Simulation summary

## triclinic Zn11Fe4PtI32 (P1)
r²SCAN+rVV10 results
shear modulus: 5 GPa
Young's modulus: 13 GPa

## tetragonal La3Co4Si2B2Br (I-4m2)
a learned potential, on slabs that it relaxed and DFT didn't results
mean surface energy of the equilibrium shape, from slabs that a learned potential relaxed and DFT didn't: 1.05 J/m²
share of the equilibrium shape on its main form of face, from slabs that a learned potential relaxed and DFT didn't: 52 %
flatness of the equilibrium shape, from slabs that a learned potential relaxed and DFT didn't: 2.6
elongation of the equilibrium shape, from slabs that a learned potential relaxed and DFT didn't: 1
sphericity of the equilibrium shape, from slabs that a learned potential relaxed and DFT didn't: 0.80

## double perovskite barium calcium tungsten oxide(1 1 1) (Fm-3m)
r2SCAN meta-GGA results
surface energy: 1.18 J/m2

## tetragonal Zn2SnSiP4 (I-4)
r²SCANh results
calculated least direct gap: 2.24 eV
calculated band gap with spin-orbit coupling: 1.98 eV
density: 4.03 g/cm³
energy above competing phases: 9 meV/atom